Calculated properties

insertion of Si(NH2)(SiH3) into the H3Si–OH bond by MP2 (PySCF, basis: jun-cc-pV(Q+d)Z) => reaction energy ΔE -171.19 kJ/mol
insertion of SiH(NH2) into the H3Si–PH2 bond by CCSD(T) (PySCF, basis: cc-pV(T+d)Z) => reaction energy ΔE -143.69 kJ/mol